Compound	Symmetry	Case	Theory	Remark	Result
Cd2SSe	P3m1	-	PBE+D3(BJ)	without LO-TO splitting	highest phonon wavenumber at q = 0 (without LO–TO splitting) 262 cm-1
rock-salt ScN	Fm-3m	-1.2% uniaxial strain along [110]	DFT-PBE	-	average DOS within approximately ±0.2 eV of the Fermi level 0.022 states/eV per atom; total energy per atom referenced to zero strain 2.014 meV/atom; σ (uniaxial, tension positive) -4.711 GPa
TaW	Cmme	(100) biaxial strain, ε = -1%	PET-OMAD-S (machine-learned potential)	-	total energy per atom referenced to zero strain 3.018 meV/atom; average in-plane stress (tensile positive) -2.925 GPa
GaAl2B3N6	P-6m2	-	r²SCAN+D3(BJ)	doubtful	formation energy per atom -0.35 eV atom⁻¹